First-principles data

formula; symmetry; theory; result
Heusler MnNi2Sb; -; DFT-r2SCAN; "nearest-neighbour bond length d(Ni–Mn) 2.61 Å; nearest-neighbour bond length d(Ni–Sb) 2.61 Å"
monoclinic HfTiO4 (hafnium titanate); P2/c; DFT-r2SCAN; "nearest-neighbour bond length d(Ti–O) 1.84 Å; nearest-neighbour bond length d(Hf–O) 2.11 Å"
TlAgICl; P3m1; r2SCAN+rVV10; "nearest-neighbour bond length d(Ag–Cl) 2.56 Å; nearest-neighbour bond length d(Ag–I) 2.83 Å; nearest-neighbour bond length d(Tl–Cl) 3.02 Å"
RhHfTe4; P2/m; r2SCAN+rVV10; "nearest-neighbour bond length d(Rh–Te) 2.69 Å; nearest-neighbour bond length d(Hf–Te) 2.82 Å"
monoclinic C10H8Cl2N2OPb; C2; r2SCAN+rVV10; "nearest-neighbour bond length d(H–C) 1.08 Å; nearest-neighbour bond length d(N–O) 1.31 Å; nearest-neighbour bond length d(N–C) 1.34 Å; closest C–C contact distance 1.37 Å; nearest-neighbour bond length d(Pb–O) 2.51 Å; nearest-neighbour bond length d(H–Cl) 2.53 Å"
orthorhombic AgAl4Se7; Pmn2_1; r2SCAN+rVV10; "nearest-neighbour bond length d(Al–Se) 2.37 Å; nearest-neighbour bond length d(Ag–Se) 2.54 Å"
BaBi2F12; P1; r2SCAN+rVV10; "nearest-neighbour bond length d(Bi–F) 1.96 Å; nearest-neighbour bond length d(Ba–F) 2.61 Å"
monoclinic As14Ba3; P2_1/c; r2SCAN+rVV10; "closest As–As contact distance 2.38 Å; nearest-neighbour bond length d(Ba–As) 3.33 Å"
tetragonal SnF4 (tin(IV) fluoride); I4/mmm; r2SCAN+rVV10; nearest-neighbour bond length d(Sn–F) 1.89 Å
hexagonal Hf3N4Zr; P6_3/mmc; DFT-r2SCAN; "nearest-neighbour bond length d(Hf–N) 2.23 Å; nearest-neighbour bond length d(Zr–N) 2.34 Å"
6H-perovskite Ba3FeIr2O9; -; DFT-r2SCAN; "nearest-neighbour bond length d(Ir–O) 1.97 Å; nearest-neighbour bond length d(Fe–O) 2.02 Å; nearest-neighbour bond length d(Ba–O) 2.87 Å"
monoclinic Ag3F5; C2/m; DFT-r2SCAN; nearest-neighbour bond length d(Ag–F) 2.07 Å
orthorhombic AsBrCdHg; Pmma; r2SCAN+rVV10; "nearest-neighbour bond length d(Hg–As) 2.50 Å; nearest-neighbour bond length d(Cd–As) 2.59 Å; nearest-neighbour bond length d(Cd–Br) 2.71 Å"
triclinic I6LiSc2; P-1; r2SCAN+rVV10; "nearest-neighbour bond length d(Sc–I) 2.80 Å; nearest-neighbour bond length d(Li–I) 2.93 Å"
trigonal Ba3Nb2O9Sr; P-3m1; DFT-r2SCAN; "nearest-neighbour bond length d(Nb–O) 1.89 Å; nearest-neighbour bond length d(Sr–O) 2.39 Å; nearest-neighbour bond length d(Ba–O) 2.85 Å"
Fe5O7; C2/m; DFT-r2SCAN; nearest-neighbour bond length d(Fe–O) 1.97 Å
Sr2Ti3O8; C2/m; DFT-r2SCAN; "nearest-neighbour bond length d(Ti–O) 1.91 Å; nearest-neighbour bond length d(Sr–O) 2.42 Å"
monoclinic Se8Zr5; Cm; r2SCAN+rVV10; nearest-neighbour bond length d(Zr–Se) 2.57 Å
SrTiO3; R-3c; DFT-r2SCAN; "nearest-neighbour bond length d(Ti–O) 1.96 Å; nearest-neighbour bond length d(Sr–O) 2.66 Å"
monoclinic Li3O12P3Sb2; P2_1/c; DFT-r2SCAN; "nearest-neighbour bond length d(P–O) 1.49 Å; nearest-neighbour bond length d(Li–O) 1.92 Å; nearest-neighbour bond length d(Sb–O) 2.02 Å"
orthorhombic C2Ti3V; Imma; DFT-r2SCAN; "nearest-neighbour bond length d(V–C) 2.02 Å; nearest-neighbour bond length d(Ti–C) 2.09 Å"
CaV2O4; P21/m; r2SCAN+U; "nearest-neighbour bond length d(V–O) 1.97 Å; nearest-neighbour bond length d(Ca–O) 2.32 Å"
monoclinic GePdTe4; P2/m; r2SCAN+rVV10; "nearest-neighbour bond length d(Pd–Te) 2.72 Å; nearest-neighbour bond length d(Ge–Te) 2.84 Å"
BiVO4; Pbcn; DFT-r2SCAN; "nearest-neighbour bond length d(V–O) 1.67 Å; nearest-neighbour bond length d(Bi–O) 2.34 Å"